DFT results

a mean-field microkinetic model on optB88-vdW//rev-vdW-DF2 (worse than guessing on published processes) run on Ir growth on Ir(111) by thermal ALD with alternating Ir(C2H4)2Cp and N₂O pulses, doses: 10 Pa for 2 s then 100 Pa for 10 s, with 5 s purges (remark: this model missed its lab check; the model has no sink for the precursor's carbon, so any that stays limits growth; no sign that the precursor is stable; near this end, the outcome rests on a by-product's vapour pressure, which is very unsure) finished: upper temperature limit of the ALD window (scanned from 50 to 400 °C) = 400 °C
r2SCAN run on Mg-doped polar orthorhombic ZrO₂ (Pca2₁) with Mg on 6.25% of cation sites and charge-compensating vacancies on 3.12% of O sites, (111) film with εxx = εyy = 0% in the film plane, one quasirandom Zr₃₀Mg₂O₆₂ supercell, monodomain, index 1 for the long axis, index 3 for the polarization direction relative to fluorite (remark: not checked against measurements) finished: elastic stiffness C11 = 315 GPa, elastic stiffness C22 = 375 GPa, elastic stiffness C33 = 382 GPa, elastic stiffness C23 = 130 GPa, elastic stiffness C13 = 93 GPa, elastic stiffness C12 = 133 GPa
ωB97X-D3(BJ) run on gaseous TaOBr2, name: dibromooxotantalum finished: interatomic distance d(Ta-O) = 1.699 Å, distance from central Ta to ligand Br = 2.437 Å, angle between two Ta–Br bonds = 131 °, bromine–tantalum–oxygen angle = 114 °
r2SCAN run on GaN (P63mc), ordered alloy with In on 1 of 2 Ga sites, wurtzite structure, neutral GaInN2 cell of symmetry P3m1, In fills whole (0001) planes, in shear on (10-10) along [-12-10], other stresses relaxed finished: d(Ga–N) of the most stretched bond at shear strain γ = 17.5% = 2.106 Å, d(Ga–N) of the most stretched bond at shear strain γ = 21% = 2.120 Å, d(Ga–N) of the most stretched bond at shear strain γ = 24.5% = 2.133 Å, d(Ga–N) of the most stretched bond at shear strain γ = 28% = 2.146 Å, d(Ga–N) of the most stretched bond at shear strain γ = 31.5% = 2.160 Å
r2SCAN run on Al-substituting Zr at the [001] symmetric tilt Σ5 (210) grain boundary in CsCl-type NiAl, Al-site substitution at the loosest site, GB area per solute 0.73 nm² (remark: not checked against measurements) finished: segregation energy from substitutional solution in the NiAl bulk (negative when the solute is bound) = -1.08 eV
r2SCAN+rVV10//rev-vdW-DF2 run on CH₃CH₂C* → CH₃CHC* + H* on Ni/Si-terminated NiSi(111) (remark: not checked against measurements) finished: surface reaction energy ΔE, each adsorbate in its own cell = -0.46 eV
a mean-field microkinetic model on r2SCAN+rVV10//rev-vdW-DF2 (worse than guessing on published processes) run on thermal-mode ALD of Al₃Ti, step 1 TiI₄, step 2 AlI₃, step 3 H₂, on the Al-terminated Al₃Ti(110) growth surface, doses: 10 Pa for 2 s then 100 Pa for 10 s then 100 Pa for 10 s, with 5 s purges (remark: this model missed its lab check; no growth of Al3Ti; that may be false, as this functional puts deposition too far uphill) finished: net Al loading per cycle at T = 100 °C = 0.00 atoms/nm², net Ti loading per cycle at T = 100 °C = 0.00 atoms/nm²
PBEsol run on wurtzite Ga₀.₇₅Sc₀.₂₅N with 4.17% Lu on the cation sublattice, cell and ions relaxed to zero stress, one Ga₃₄Sc₁₂Lu₂N₄₈ SQS cell, single ferroelectric domain (remark: not checked against measurements) finished: piezoelectric constant e33 = 1.63 C/m2, piezoelectric constant e31 = -0.52 C/m2, piezoelectric constant e15 = -0.27 C/m2, effective thin-film piezoelectric coefficient e31,f = -1.33 C/m2
LAK on r2SCAN geometries run on low-density a-InGaZnO₄ (ρ = 4.75 g/cm³), In atom (with a share of the trapped electrons; neighbours O at 2.14, 2.17, 2.19 and 2.54 Å; nearest metal Ga at 2.62 Å; 1.91 Å from the defect) at an O vacancy (charge 0; the missing O was bonded to 2 In and 1 Ga; nearest metals Ga at 1.9 Å, In at 1.9 Å, In at 2.4 Å, Zn at 3.3 Å and Zn at 3.4 Å) (remark: such values missed their lab check, which had only other elements; a learned potential made the glass; the structure isn't a minimum in HSE06; the sign means little, as η is near 1) finished: ¹¹⁵In quadrupole coupling C_Q (eQV_zz/h) = -242 MHz, η (EFG) = 0.97
rev-vdW-DF2 run on a parallel bilayer of MgCl2 on H-MoTe2 midway between AbA BcA and AbA CaB stacking, sites lettered from the bottom, anions in capitals, strained to a common lattice (remark: not checked against measurements) finished: change in electrostatic potential from the bottom vacuum to the top vacuum = 163.3 mV
r2SCAN ΔSCF on r2SCAN+rVV10 geometries run on amorphous SiO2 with 4.1 OH per nm², C atom (in a molecule with no bond to the surface; bonded to 3 H and C; one of 2 alike) of intact adsorbed 3-hexyne, coverage 0.69 per nm² (remark: not checked against measurements; one small patch, and a learned potential made the glass; the surface is metastable, as it has a lower form) finished: core-level C 1s binding-energy shift (relative to C bonded to 3 H and C in gaseous hexyne) = -0.32 eV, initial-state part of the C 1s shift (relative to C bonded to 3 H and C in gaseous hexyne) = 0.43 eV, final-state (screening) part of the C 1s shift (relative to C bonded to 3 H and C in gaseous hexyne) = -0.75 eV
HSE06-D3(BJ) on r2SCAN+rVV10 geometries run on a parallel bilayer of MoSe2 in AbA AbA stacking, under a vertical pressure of 4 GPa, sites lettered from the bottom, anions in capitals (remark: not checked against measurements; sensitive to the layer spacing, which this method didn't relax) finished: stacking energy (enthalpy) relative to AbA BcB = 289.54 meV per unit cell
LAK on r2SCAN geometries run on amorphous ternary oxide containing gallium and zinc in a mole ratio of 1 to 5, O atom (neighbours Zn at 1.94 Å (which has 3 O), Zn at 1.98 Å (4 O), Zn at 2.01 Å (4 O), Zn at 2.04 Å (4 O); 2.43 Å from the defect) at an O vacancy holding two H (charge +1; as two H on metals; the missing O was bonded to 2 Ga and 1 Zn; nearest metals Ga at 1.7 Å, Zn at 1.8 Å, Ga at 2.9 Å, Zn at 3.5 Å and Zn at 3.5 Å) (remark: a learned potential made the glass; this form is never the stable one in HSE06) finished: integrated s spin density within the atom's PAW sphere = 0.005 electrons, l = 1 projected spin population in the atom's PAW augmentation sphere = 0.116 electrons
r2SCAN run on rocksalt titanium carbide, Bᵢ migration, path: the lowest for long-range travel (remark: not checked against measurements) finished: migration energy ΔEm = 1.33 eV, migration volume (positive if pressure raises the barrier) = 3.6 Å3, lowest slope of migration energy vs. tensile biaxial strain in the (001) plane among hop orientations = -185 meV/%, rate of change of the diffusion barrier with equibiaxial tensile strain in the (001) plane, highest value over orientations = -40 meV/%, minimum strain derivative of the migration barrier over orientations, uniaxial stress along [100] (tensile strain positive) = -74 meV/%, max. dE_m/dε over orientations (uniaxial stress ∥ [100], tensile ε > 0) = 42 meV/%
one-shot HSE06 on r2SCAN+rVV10 orbitals and geometries run on a free-standing (01-12) film of 8 cation layers cut from α (corundum, R-3c) Al2O3, indexed on a 4.8 × 4.8 × 13.0 Å cell, with 2 HF taken up on each face per 24 Å² cell (remark: not checked against measurements; sensitive to the arrangement of H; the k-mesh can miss a band edge) finished: two-surface average ionization energy (IE) = 10.71 eV, electron affinity averaged over both surfaces = 2.44 eV, theoretical energy band gap (counting any surface states) = 8.3 eV
r2SCAN run on titanium nitride, W-vacancy pair (W_Ti–V_Ti), lowest-energy state along the hop path (remark: a rival form or path lies close; not checked against measurements) finished: lowest principal elastic dipole moment (positive sign: defect expands the lattice) = -5.1 eV, middle principal value of the elastic dipole tensor Pij (positive = expands the crystal) = -5.1 eV, elastic dipole tensor, max. principal value (> 0 for expansion) = -3.0 eV